Q: What does r2SCAN give for Ca2Ru3O10 (No. 12)?
A: The average bond length from Ca to its 9 closest atoms is 2.622 Å.